Calculated properties

The reaction HfCl4 → HfCl3* + Cl* at a full inhibitor layer of (dimethylamino)dimethyl(octyl)silane (bound by SiMe2(nOct)(NMe2) → SiC12H28N* + ½ H2; 1.3 per nm²) on clean Cu(111) surface (in-plane cell area 1.48 nm²) was studied in r2SCAN+rVV10 (remark: the inhibitors move aside, over an unknown barrier), where its interatomic distance between the reacting hafnium and chlorine atoms at the transition state equals 3.29 angstrom and its interatomic distance between the reacting chlorine and copper atoms at the transition state equals 2.37 angstrom. Within r2SCAN+rVV10, the reaction HfCp2Cl2 → Hf(C5H5)2Cl* + Cl* (HfCp2Cl2 = dichlorobis(cyclopentadienyl)hafnium) at a full inhibitor layer of butanethiol (bound by BuSH → C4H9S* + ½ H2; 5.7 per nm²), less one molecule per cell, on clean Ru(0001) surface (in-plane cell area 1.57 nm²) (remark: its electronic state is in doubt) is found to have an interatomic distance between the reacting hafnium and chlorine atoms at the transition state of 3.34 angstrom and an interatomic distance between the reacting chlorine and ruthenium atoms at the transition state of 2.45 angstrom. Within r2SCAN+rVV10, the reaction HfCl4 → HfCl3* + Cl* at a full inhibitor layer of butylphosphonic acid (bound by BuPO3H2 → PC4H10O3* + ½ H2; 5.9 per nm²), less one molecule per cell, on clean Mo(110) surface (in-plane cell area 1.54 nm²) (remark: an unconfirmed saddle; the reference layer relaxed to a lower form) is found to have an interatomic distance between the reacting hafnium and chlorine atoms at the transition state of 3.29 angstrom and an interatomic distance between the reacting chlorine and molybdenum atoms at the transition state of 2.59 angstrom. The reaction HfCl4 → HfCl3* + Cl* at a full inhibitor layer of pyrrole (bound by pyrrole → C4H4N* + ½ H2; 4.7 per nm²) on bare W(110) (1.48 nm² cell) was studied in r2SCAN+rVV10, where its interatomic distance between the reacting hafnium and chlorine atoms at the transition state equals 3.11 angstrom and its interatomic distance between the reacting chlorine and tungsten atoms at the transition state equals 2.46 angstrom.